First-principles data

DFT-r2SCAN run on Al5As4InP2 [P3m1, No. 156], at a pressure of 2 GPa finished: V/N = 22.4 Å^3/atom
r²SCAN+SOC run on I3PbRb [R-3c, No. 167] finished: electron effective mass = 0.18 m₀